DFT results

Calculations on Cs3KCdCl6 (R-3c) with r2SCAN+rVV10 yield an electron eff. mass (ab plane) of 0.56 m_e and an electron effective mass along c of 0.51 m_e.
Calculations on LaFeIn5 (P4/mmm) with r2SCAN yield a plasma energy ħω_p of 2.97 eV, an rms electron group velocity at E$_F$ of 5.06 ×10⁵ m/s, a product of electrical resistivity ρ and carrier mean free path λ of 30.4 ×10⁻¹⁶ Ω m², a plasma frequency along the direction where it is lowest of 2.87 eV, a plasma frequency along the direction where it is highest of 3.15 eV and a ρ$_{0λ}$ along the best axis of 29.1 ×10⁻¹⁶ Ω m².
With r2SCAN, we obtain for Zr$_4$ZnGa (I422) a Ga 4p electron count per atom (filled states) of 2.8 and an occupied Ga 4p band center relative to the Fermi level of -2.33 eV.
Calculations on Sc$_3$Pt$_2$Zn$_3$ (P$\bar{6}$2m) with r2SCAN yield a ΔE$_f$ of -0.80 eV atom⁻¹.
Calculations on Rb$_2$Li$_4$BiSb (Pmm2) with r2SCAN+rVV10 yield an energy above hull (E$_{hull}$) of 1 meV/atom, a cohesion energy of 2.33 eV atom⁻¹, a mass per unit volume of 3.68 g/cm³ and a formation energy with SOC of -0.633 eV atom⁻¹.
With r2SCAN, we obtain for EuZn$_2$ (Imma) an unsigned quadrupole coupling constant (QCC) of Zn of 6.86 MHz and a position of the highest-frequency peak in the zinc NQR spectrum of 1.98 MHz.
Calculations on Bi$_2$PoO$_4$Se (P4/mmm) with r2SCAN yield a d$_{NN}$(Bi–O) of 2.32 Å, a d$_{NN}$(Po–O) of 2.36 Å and a d$_{NN}$(Bi–Se) of 3.29 Å.
With r2SCAN+rVV10, we obtain for C6H13CdNO9 (P21) an average electron effective mass of 1.00 m_e.
Calculations on KVBrCl$_6$ (C2) with r2SCAN+rVV10 yield an average electron effective mass of 17.00 m_e.
With r2SCAN, we obtain for LuPdIn (P$\bar{6}$2m) a L* value of 77, a CIELAB red-green coordinate a* of -1, a colour coordinate b* of 2 and a CIELAB chroma C* of 2.
Calculations on YPSe$_4$ (P2$_1$/c) with r2SCAN with spin–orbit coupling yield a spin-orbit-induced spin splitting in the valence band of 0.00 meV, a linear spin-splitting coefficient for holes of 0.00 eV Å, a CB spin splitting of 0.00 meV and a k-linear conduction-band spin-splitting coefficient of 0.00 eV Å.
With r2SCAN, we obtain for Ba$_2$AgZn (Amm2) a ΔE$_f$ of -0.21 eV atom⁻¹.